Simulation summary

At the r²SCAN+rVV10 level, the reaction Hf-N + H2O → Hf-OH + H-N of one molecule with one Hf-N bond in vitreous Hf2Si2O5N2 (at one 2.01 Å bond picked for a low transition state, with the attacked Hf bonded to 3 O and 2 N, and the leaving N to 4 Hf at angles of 96°, 103° and 151° to the bond, in the product) (remark: a learned potential made the glass; other bonds change too; the attacked bond doesn't fully break) shows a distance between the attacked Hf and the leaving N of 2.16 Å, a separation between the Hf under attack and the incoming molecule's O of 2.13 Å, a separation between the incoming molecule's O and the transferred H of 3.65 Å and a leaving N–transferred H separation of 1.03 Å.